Formula, Space group, Theory, Result
rhombohedral AgSbS3, R-3, r2SCAN+rVV10 shifted to the HSE06 gap, refractive index at long wavelengths 3.09; electronic permittivity 9.56; refractive index at 589 nm 3.68; birefringence at long wavelengths 0.388; birefringence at 589 nm 0.407; onset of direct absorption at 1 per μm 1.11 eV
hexagonal Sc4GaC2S, P-6m2, r²SCAN, interband ε2 (3 eV) 7.1; interband ε2 (5 eV) 8.3
orthorhombic Ca5Zn6, Cmmm, r²SCAN, absorption of a small sphere in water (400 to 700 nm) 40 μm²/μm³; absorption of a small sphere in water (700 to 1350 nm) 4.1 μm²/μm³
rhombohedral LaYS2, R-3m, r²SCAN, states at the Fermi level per eV per atom of its element (La 5d) 0.82; states at the Fermi level per eV per atom of its element (La 4f) 0.22; states at the Fermi level per eV per atom of its element (Y 4d) 0.59; states at the Fermi level per eV per atom of its element (S 3p) 0.070
triclinic C9H12N2O3, P-1, HSE, theoretical least direct gap 4.52 eV; theoretical band gap with spin-orbit coupling 4.52 eV
PbSnTeO6, P-31c, r²SCAN, mean electron effective mass 0.46 electron masses
tetragonal Ca2Sb, I4/mmm, r2SCAN+rVV10, gap slope with pressure -35.3 meV/GPa; theoretical gap slope with log volume 1.36 eV; theoretical least direct gap slope with log volume 2.09 eV; hydrostatic bulk modulus 38.5 GPa
Sr5H(PO4)3, P63/m, r2SCAN shifted to the HSE06 gap, refractive index at long wavelengths 1.66; electronic permittivity 2.77; refractive index at 589 nm 1.68; birefringence at long wavelengths 0.003; birefringence at 589 nm 0.002; Abbe number 61
tetragonal LaGaBi2, P4/mmm, r2SCAN+rVV10, quadrupole coupling size (Ga) 23.2 MHz; highest NQR line (Ga) 11.6 MHz; field gradient Vzz (Bi) 61.5 ×10²¹ V/m²; field gradient's asymmetry (Bi) 0.38; quadrupole coupling size (Bi) 627 MHz; highest NQR line (Bi) 103 MHz
orthorhombic calcium chromate, Cmcm, r²SCAN, electron mass (along c) 1.6 m_e; electron mass (along b) 1.6 m_e; electron mass (along a) 1.7 m_e
rhombohedral Na2TlRhCl6, R3, r2SCAN+rVV10, "electrons per atom (filled shells, Tl 6s) 1.9; band centre from the valence band top (filled shells, Tl 6s) -3.50 eV; electrons per atom (filled shells, Tl 6p) 0.8; electrons per atom (filled shells, Rh 4d) 7.6; band centre from the valence band top (filled shells, Rh 4d) -2.09 eV; electrons per atom (filled shells, Cl 3p) 5.5"
monoclinic Ca2PtPuO6, C2/m, HSE, theoretical band gap 1.59 eV
trigonal MgSiTeO6, P-31c, r²SCAN, formation energy -2.14 eV per atom
triclinic C7H15B10CoS2, P-1, r2SCAN+rVV10, mean Bader charge (Co) 0.82 e; mean Bader charge (B) 0.82 e; mean Bader charge (C) -0.47 e; mean Bader charge (H) -0.36 e; mean Bader charge (S) -0.18 e
orthorhombic Ca11InSb9, Iba2, r2SCAN+rVV10, elastic constant (C11) 82.2 GPa; elastic constant (C12) 25.6 GPa; elastic constant (C13) 21.0 GPa; elastic constant (C22) 62.2 GPa; elastic constant (C23) 26.8 GPa; elastic constant (C33) 80.8 GPa
Sc3Zr3IrTe2, P-62m, r²SCAN, width of hyperbolic range 0.00 eV; mean interband ε2 from 800 to 2500 nm 37
LaRhIrAl5, Imm2, r²SCAN, resistivity times mean free path along worst axis 23.1 ×10⁻¹⁶ Ω m²
rhombohedral Ba2Mg12In5, R-3m, r²SCAN, absorption of a small sphere in water (400 to 700 nm) 12 μm²/μm³; absorption of a small sphere in water (700 to 1350 nm) 2.9 μm²/μm³
rhombohedral Rb4SrF6, R-3c, r2SCAN shifted to the HSE06 gap, refractive index at long wavelengths 1.43; electronic permittivity 2.04; refractive index at 589 nm 1.44; birefringence at long wavelengths 0.005; birefringence at 589 nm 0.006; Abbe number 95
monoclinic La8Co3Au2, C2/m, r²SCAN, mean Bader charge (La) 1.03 e; mean Bader charge (Co) -1.58 e; mean Bader charge (Au) -1.74 e
orthorhombic Ba3Fe2TiO8, Ama2, r2SCAN+U, shear modulus 61.8 GPa; Young's modulus 156 GPa; Poisson ratio 0.26; density 5.78 g/cm³; hydrostatic bulk modulus 109 GPa; universal anisotropy index 0.36
orthorhombic La6Pt4Bi, Cmcm, r²SCAN, nearest neighbours (La–Pt) 2.86 Å; nearest neighbours (La–Bi) 3.33 Å
orthorhombic V2RuSi, Ama2, r²SCAN, permittivity at 633 nm (ε1) 1.9; permittivity at 633 nm (ε2) 33
monoclinic Hf3Cu4Ga2, C2/m, r²SCAN, states at the Fermi level per eV per atom of its element (Hf 5d) 1.01; states at the Fermi level per eV per atom of its element (Cu 3d) 0.15; states at the Fermi level per eV per atom of its element (Ga 4s) 0.010; states at the Fermi level per eV per atom of its element (Ga 4p) 0.28
monoclinic Na2CeMnCl8, P2/m, r2SCAN+U+rVV10, mean spins with what they induce (Mn) 5 μB
cubic manganese, I-43m, r²SCAN, wavelength (dip in reflectance) 420 nm; reflectance (dip in reflectance) 44 %
Sr8Co3N8, C2/m, r²SCAN, "electrons per atom (filled shells, Co 3d) 7.2; band centre from the valence band top (filled shells, Co 3d) -3.45 eV; electrons per atom (filled shells, N 2p) 4.6; band centre from the valence band top (filled shells, N 2p) -2.53 eV"
Ni2Ir, C2/m, r²SCAN, "electrons per atom (filled shells, Ni 3d) 8.7; band centre from the Fermi level (filled shells, Ni 3d) -2.26 eV; electrons per atom (filled shells, Ir 5d) 8.0; band centre from the Fermi level (filled shells, Ir 5d) -3.69 eV"
EuAl2CmO6, Imm2, r²SCAN, nearest neighbours (Al–O) 1.89 Å; nearest neighbours (Cm–O) 2.34 Å; nearest neighbours (Eu–O) 2.34 Å
cubic ZrTaMnFe, F-43m, r²SCAN, mean Bader basin volume (Zr) 12.8 Å³; mean Bader basin volume (Ta) 16.1 Å³; mean Bader basin volume (Mn) 15.2 Å³; mean Bader basin volume (Fe) 15.5 Å³
tetragonal VW5Al2, P-4m2, r²SCAN, elastic constant (C11) 511 GPa; elastic constant (C12) 121 GPa; elastic constant (C13) 133 GPa; elastic constant (C33) 482 GPa; elastic constant (C44) 126 GPa; elastic constant (C66) 114 GPa
orthorhombic NaTlCaCl4, Imma, r2SCAN+rVV10, distance to the next valence band 0.00 eV